According to LDA, TiO2 (anatase) ((001) film coherently strained by +2% in plane, I41/amd, crystal frame of undistorted anatase with a ≤ b) (remark: not checked against measurements) has a lattice parameter a of 3.817 angstrom, a b-axis length of 3.817 angstrom, a lattice parameter c of 9.193 angstrom and a unit-cell volume per formula unit (V/Z) of 33.49 Å^3.